Simulation summary

crystal  space group  system  theory  average distance between the defect Li and its 4 neighbouring Ge atoms in a supercell of 64 lattice sites sampled at a single k-point [Å]  average distance between the defect Si and its 4 neighbouring Ge atoms in a supercell of 64 lattice sites sampled at a single k-point [Å]
diamond-cubic Ge  Fd-3m  Si on Ge's site next to interstitial Li, at the measured lattice, charge +1, C2v symmetry  PBEsol  2.531  2.426